Computed values

* Al2PAs (space group P3m1), neutral As vacancy, under +1.2% of biaxial strain in the (0001) plane, 36-atom cell: PW91 (remark: doubtful: the moment doesn't fit the electron count, so bands are partly filled on this k-mesh) total magnetization of the cell 0.718 Bohr magnetons, largest on-site spin moment 0.034 Bohr magnetons
* TaSbO5 (space group #6), N atom occupying an O lattice site (N_{O}) (next to 2 Sb), 1-in-20 replacement: revPBE total magnetization of the cell 1 Bohr magnetons, largest on-site spin moment 0.810 Bohr magnetons
* MnCr2S4 (space group #141), Zn atom occupying a Mn lattice site (Zn_{Mn}), 1-in-4 replacement: DFT-LDA (remark: doubtful: the moment doesn't fit the electron count, so bands are partly filled on this k-mesh) total magnetization of the cell 36.57 Bohr magnetons, largest on-site spin moment 3.766 Bohr magnetons
* MoSSe (space group P-6m2), neutral Mo vacancy (next to 6 S), 24-atom cell: revPBE (remark: doubtful: the moment doesn't fit the electron count, so bands are partly filled on this k-mesh) total magnetization of the cell 1.811 Bohr magnetons, largest on-site spin moment 0.255 Bohr magnetons
* Ga5PAs4 (space group #8), neutral As vacancy defect (Vac_{As}) (site 1 of 4), supercell of 30 atoms: DFT (r2SCAN) (remark: doubtful) total magnetization of the cell 0.331 Bohr magnetons, largest on-site spin moment 0.047 Bohr magnetons
* Cs2ClI (space group #166), neutral interstitial Cl (Cl_{i}), supercell of 28 atoms: DFT-LDA total magnetization of the cell 1 Bohr magnetons, largest on-site spin moment 0.269 Bohr magnetons
* cubic perovskite SrTiO3, Nb atom occupying a Ti lattice site (Nb_{Ti}), 1-in-8 replacement: DFT (PBE) (remark: doubtful) total magnetization of the cell 0.001 Bohr magnetons, largest on-site spin moment 0.000 Bohr magnetons
* O3-type NaCrS2 (space group #166), Co atom occupying a Cr lattice site (Co_{Cr}), 1-in-7 replacement: DFT (r2SCAN) total magnetization of the cell 18 Bohr magnetons, largest on-site spin moment 3.018 Bohr magnetons
* HgZn2S2Se (space group #156), Ga atom occupying a Hg lattice site (Ga_{Hg}) (next to 1 S and 3 Se), 1-in-6 replacement: DFT (PBE) (remark: doubtful: the moment doesn't fit the electron count, so bands are partly filled on this k-mesh) total magnetization of the cell 0.780 Bohr magnetons, largest on-site spin moment 0.109 Bohr magnetons
* Ga5Al3Se8 (space group #156), Ge atom occupying an Al lattice site (Ge_{Al}) (site 3 of 3), 1-in-9 replacement: PBE+D3(BJ) (remark: doubtful) total magnetization of the cell 0.123 Bohr magnetons, largest on-site spin moment 0.016 Bohr magnetons
* HfZrSi2O8 (space group #8), vanadium atom occupying a Si lattice site (site 1 of 2), 1-in-6 replacement: r2SCAN+D3(BJ)-ATM total magnetization of the cell 1 Bohr magnetons, largest on-site spin moment 0.705 Bohr magnetons
* Ga6P5As (space group #156), neutral H at an interstitial site (H_{i}), supercell of 48 atoms: SCAN (remark: doubtful: the moment doesn't fit the electron count, so bands are partly filled on this k-mesh) total magnetization of the cell 0.555 Bohr magnetons, largest on-site spin moment 0.083 Bohr magnetons